Calculated properties

| crystal | case | method | remark | initial-state O 1s binding energy relative to the average for oxygen in the defect-free film [eV] | initial-state ΔBE(O 1s) vs. the same atom without the defect [eV] |
|---|---|---|---|---|---|
| amorphous InGaZnO4 with a low mass density of 5.24 g cm⁻³ | O atom (neighbours Ga at 1.87 Å (which has 4 O), Ga at 1.91 Å (5 O), In at 2.14 Å (4 O); 3.65 Å from the defect) at an O vacancy (charge 0; the missing O was bonded to 2 In and 2 Zn; nearest metals In at 2.1 Å, In at 2.1 Å, Zn at 2.5 Å, Zn at 2.6 Å and Ga at 3.7 Å) | r2SCAN | not checked against measurements; a learned potential made the glass; includes a lasting rearrangement of the glass; with the core hole its sign may differ | -0.43 | -1.55 |
| amorphous In-Ga-Zn-O (In:Ga:Zn = 1:2:1) | O atom (bonded to 2 Ga and 1 Zn; 2.74 Å from the defect) at an O vacancy (charge +2; the missing O was bonded to 1 In and 2 Ga; nearest metals Ga at 2.1 Å, In at 2.4 Å, Ga at 2.5 Å, Ga at 3.2 Å and Ga at 3.4 Å) | r2SCAN | not checked against measurements; a learned potential made the glass; without the cell's charged background, about 0.2 eV higher per unit of positive charge; with the core hole its sign may differ | 0.15 | 0.32 |
| amorphous In-Ga-Zn oxide (In:Ga:Zn = 2:1:1) | O atom (bonded to 1 In, 1 Ga and 2 Zn; 2.70 Å from the defect) at interstitial H (charge -1; as a hydroxyl; nearest metals Zn at 2.1 Å, Zn at 2.3 Å, Ga at 2.3 Å, In at 2.7 Å and In at 3.0 Å) | r2SCAN | not checked against measurements; a learned potential made the glass; it may ionize in a larger cell; metals trap two of the electrons, and in HSE06 such forms are almost never as stable as charge +1; without the cell's charged background, about 0.2 eV higher per unit of positive charge; with the core hole its sign may differ | -0.45 | -0.34 |
| amorphous In-Ga-Zn-O (In:Ga:Zn = 1:4:1) | O atom (bonded to 1 In, 1 Ga and 1 Zn; 2.39 Å from the defect) at an O vacancy (charge +2; the missing O was bonded to 2 In and 1 Ga; nearest metals Ga at 2.2 Å, In at 2.5 Å, In at 2.6 Å, Ga at 3.1 Å and In at 3.4 Å) | r2SCAN | not checked against measurements; a learned potential made the glass; without the cell's charged background, about 0.2 eV higher per unit of positive charge; with the core hole its sign may differ | 0.47 | 0.74 |
| amorphous oxide of Ga and Zn in the atomic ratio 1:5 | O atom (bonded to 1 Ga and 2 Zn; 3.06 Å from the defect) at an O vacancy (charge 0; the missing O was bonded to 1 Ga and 2 Zn; nearest metals Ga at 1.6 Å, Zn at 1.7 Å, Zn at 2.4 Å, Zn at 2.8 Å and Zn at 2.8 Å) | r2SCAN | not checked against measurements; a learned potential made the glass; with the core hole its sign may differ | -0.68 | -0.05 |
| amorphous oxide of Ga and Zn in the atomic ratio 1:1 | O atom (bonded to 2 Ga and 1 Zn; 2.86 Å from the defect) at interstitial H (charge +1; as a hydroxyl; nearest metals Ga at 2.4 Å, Ga at 2.5 Å, Ga at 2.5 Å, Zn at 2.6 Å and Zn at 2.7 Å) | r2SCAN | not checked against measurements; a learned potential made the glass; without the cell's charged background, about 0.2 eV higher per unit of positive charge; with the core hole its sign may differ | 0.54 | 0.14 |
| amorphous In-Ga-Zn-O (In:Ga:Zn = 1:1:2) | O atom (bonded to 2 Ga and 1 Zn; 2.49 Å from the defect) at an O vacancy holding one H (charge -1; as H on metal; the missing O was bonded to 2 Ga and 1 Zn; nearest metals In at 1.8 Å, Zn at 2.1 Å, Ga at 2.7 Å, In at 3.0 Å and Ga at 3.1 Å) | r2SCAN | not checked against measurements; a learned potential made the glass; it may ionize in a larger cell; metals trap two of the electrons, and in HSE06 such forms are almost never as stable as charge +1; without the cell's charged background, about 0.2 eV higher per unit of positive charge; with the core hole its sign may differ | 0.20 | -0.11 |
| amorphous In-Ga-Zn-O (In:Ga:Zn = 5:1:6) | O atom (bonded to 2 In and 2 Zn; 2.74 Å from the defect) at interstitial H (charge -1; as a hydroxyl; nearest metals Zn at 2.5 Å, In at 2.6 Å, In at 2.6 Å, Ga at 2.7 Å and Zn at 2.9 Å) | r2SCAN | not checked against measurements; a learned potential made the glass; it may ionize in a larger cell; metals trap two of the electrons, and in HSE06 such forms are almost never as stable as charge +1; without the cell's charged background, about 0.2 eV higher per unit of positive charge; with the core hole its sign may differ | 0.32 | 0.26 |
| amorphous In-Ga-Zn-O (In:Ga:Zn = 2:2:1) | O atom (of a hydroxyl; neighbours Ga at 2.06 Å (which has 5 O), Zn at 2.09 Å (5 O), Zn at 2.10 Å (4 O); H at 0.992 Å; 0.99 Å from the defect) at interstitial H (charge -1; as a hydroxyl; nearest metals Zn at 2.5 Å, Ga at 2.5 Å, In at 2.8 Å, Zn at 2.8 Å and In at 3.0 Å) | r2SCAN | not checked against measurements; a learned potential made the glass; metals trap two of the electrons, and in HSE06 such forms are almost never as stable as charge +1; without the cell's charged background, about 0.2 eV higher per unit of positive charge; with the core hole its sign may differ | 0.62 | 0.33 |
| amorphous In-Ga oxide (In:Ga = 1:5) | O atom (bonded to 3 Ga; 2.59 Å from the defect) at an O vacancy (charge 0; the missing O was bonded to 3 Ga; nearest metals Ga at 1.5 Å, Ga at 1.6 Å, Ga at 2.3 Å, In at 3.1 Å and Ga at 3.4 Å) | r2SCAN | not checked against measurements; a learned potential made the glass; with the core hole its sign may differ | 0.54 | 0.29 |
| amorphous In-Ga-Zn-O (In:Ga:Zn = 1:3:6) | O atom (neighbours Ga at 1.83 Å (which has 4 O), Zn at 2.05 Å (4 O), Zn at 2.20 Å (4 O), In at 2.24 Å (5 O); 3.28 Å from the defect) at an O vacancy (charge +2; the missing O was bonded to 1 Ga and 3 Zn; nearest metals Zn at 2.1 Å, Zn at 2.4 Å, Ga at 2.5 Å, Ga at 2.9 Å and Zn at 3.2 Å) | r2SCAN | not checked against measurements; a learned potential made the glass; the structure isn't a minimum in HSE06; includes a lasting rearrangement of the glass; without the cell's charged background, about 0.2 eV higher per unit of positive charge; with the core hole its sign may differ | 0.27 | 0.70 |